Compound & Symmetry & Case & Theory & Energy relative to the unstrained cell [meV/atom] & Mean in-plane stress, positive in tension [GPa] \\
\hline
Ti$_3$VO$_8$ & C2/m & +1.5% biaxial strain in the (100) plane & MACE-MPA-0 (machine-learned potential) & 4.346 & 4.376 \\
AuAlAsI & R3m & +0.8% biaxial strain in the (0001) plane & PBE & 0.896 & 0.637 \\
argutite (germanium dioxide) & - & +1% biaxial strain in the (001) plane & r2SCAN & 2.250 & 3.903 \\
WTi$_3$Si$_3$Ge & Pm & +2.4% biaxial strain in the (001) plane & PET-OMat-S (machine-learned potential) & 11.39 & 4.424 \\